crystal, space group, system, theory, remark, result, experiment
B3N2P, P3m1, "substitutional C on the N site (C_N) (site 2 of 2), sublattice concentration 1/8", PW91, doubtful: it includes the strain energy of another functional's geometry, substitution energy 0.82 eV, -
Bi2Te2Se, P2/m, "substitutional I on the Te site (I_Te) (site 2 of 3), x_I = 12.5%", PBE+D3(BJ), -, calculated widest gap near the Fermi level 0.205 eV; calculated gap between filled and empty levels 0.000 eV, Bi2Te2Se (R-3m): band gap = 0.3 eV (n-type)
KSb, P21/c, "(010)-oriented surface, slab thickness = 10.6 Å", DFT (PBE), doubtful: the gap is so narrow that the bands may be crossed or inverted, calculated smallest direct gap 0.099 eV, bulk KSb (P21/c): band gap = 0.9 eV
Au3In2Sb, C2/m, "(010)-oriented surface, slab thickness = 10.5 Å", DFT (PBEsol), -, mean distance to the nearest neighbour 2.832 Å; distance between the film's outermost nuclei 8.387 Å; shortest distance between two atoms 2.808 Å, -
Mo3Ag2, C2/m, -, DFT (PBEsol), -, density of states within about 0.2 eV of the Fermi level 0.615 states/eV per atom, -
B2 RhAl, Pm-3m, "Ga substituting for Rh, 1 in 16", MACE-MPA-0 (machine-learned potential), -, substitution energy 2.91 eV, -
IrNiSi2, Pmm2, "(110)-oriented surface, slab thickness = 4.5 Å", DFT (PBEsol), -, surface energy 1.41 J/m2, -
ordered Sc0.5Al0.5N, P3m1, "neutral N interstitial (N_i), calculated in a cell of 36 atoms", B3LYP, -, calculated gap between filled and empty levels 2.137 eV; net spin moment of the cell 1 μB; largest spin moment on one atom 0.207 μB, -
4H-SnS2, -, "isolated sheet, 1-layer slab", HSE06@PBE, -, electron affinity 4.93 eV, SnS2 (P-3m1): electron affinity = 4.2 eV
GeSiO4, P-421m, "(100) surface, 8.6 Å film", HSE06@PBE, -, ionization energy 9.85 eV, -
LaFe4P12, Im-3, "substitutional Al on the Fe site (Al_Fe), x_Al = 12.5%", DFT (PBEsol), doubtful, density of states within about 0.4 eV of the Fermi level 0.148 states/eV per atom, -
MnFe2Ni9, P-3m1, "(0001) surface, 12.1 Å film", DFT (PBEsol), -, net magnetic moment 1.21 μB/atom, -
ordered W0.5Mo0.5Te2, C2/m, "isolated sheet, 1-layer slab", HSE06@PBE, -, calculated band gap 1.64 eV, -
InGa7As7Se, P1, far pair, DFT (PBEsol), -, lattice constant a 7.715 Å; lattice constant b 8.322 Å; lattice constant c 12.45 Å; shortest distance between the two Se atoms 5.467 Å, -
2H-TaS2, -, "substitutional Se on the S site (Se_S), sublattice concentration 1/16", PBE+D3(BJ), doubtful, density of states within about 0.4 eV of the Fermi level 0.603 states/eV per atom, -
TiSiC2, P3m1, "(11-20)-oriented surface, slab thickness = 8.0 Å", hybrid DFT (HSE06), -, electron affinity 3.08 eV, -